Q: What does HSE06 give for PrSeF (P4/nmm) (remark: 4f levels left out)?
A: The calculated electronic band gap is 1.76 eV.

Task: estimate the r²SCAN result for Mg6In5Ge (P2/m).
Answer: calculated electronic band gap 0.00 eV

Task: estimate the r2SCAN+rVV10 result for CsRbSiTe2Se (C2/m).
Answer: calculated electronic band gap 1.87 eV

Q: What does HSE06 give for KPbPu2Br8 (P2/m)?
A: The calculated electronic band gap is 0.11 eV.

Task: estimate the GW (G0W0@r2SCAN) result for Sr2TaMoO6 (#87).
Answer: calculated electronic band gap 1.79 eV

Task: estimate the HSE06 result for Hf(HPO4)2·H2O (P21/c).
Answer: calculated electronic band gap 7.68 eV

Task: estimate the r²SCAN result for TiMoP (#189).
Answer: calculated electronic band gap 0.00 eV

Q: What does HSE06 give for RbKNaCl3 (P21/m)?
A: The calculated electronic band gap is 6.02 eV.

Task: estimate the HSE06 result for C14H13N3O2S (#2).
Answer: calculated electronic band gap 3.35 eV

Task: estimate the HSE06 result for SrAgMnTe3 (#11).
Answer: calculated electronic band gap 0.00 eV

Task: estimate the HSE06 result for CoSb3 (Im-3).
Answer: calculated electronic band gap 0.74 eV
In the lab, it shows a band gap of 0.23 eV (skutterudite).

Q: What does HSE06 give for RbCmO2 (#166)?
A: The calculated electronic band gap is 3.79 eV.

Q: What does HSE06 give for Cu2BeGeSe4 (#121)?
A: The calculated electronic band gap is 0.71 eV.

Task: estimate the r²SCAN result for Zr3Ti2Zn (#123).
Answer: calculated electronic band gap 0.00 eV

Task: estimate the HSE06 result for V2S3 (divanadium trisulfide) (#11).
Answer: calculated electronic band gap 1.09 eV

Task: estimate the HSE06 result for Mn8O13F3 (Pm).
Answer: calculated electronic band gap 0.85 eV

Q: What does HSE06 give for FePdTeO6 (P42nm)?
A: The calculated electronic band gap is 1.32 eV.

Task: estimate the HSE06 result for PaBr5 (protactinium(V) bromide) (#14).
Answer: calculated electronic band gap 3.07 eV

Task: estimate the r2SCAN+U result for Fe5Ge3O12 (Fdd2).
Answer: calculated electronic band gap 1.06 eV

Q: What does HSE06 give for Ra2H2Po (#139)?
A: The calculated electronic band gap is 2.23 eV.

Q: What does HSE06 give for high-temperature barium metagermanate?
A: The calculated electronic band gap is 5.49 eV.

Task: estimate the GW (G0W0@r2SCAN) result for ScAsS3 (#62).
Answer: calculated electronic band gap 1.80 eV

Q: What does HSE06 give for CaNiPu2N4 (#63)?
A: The calculated electronic band gap is 0.42 eV.

Task: estimate the HSE06 result for Ba3Ti3O6(BO3)2 (P-62m).
Answer: calculated electronic band gap 3.73 eV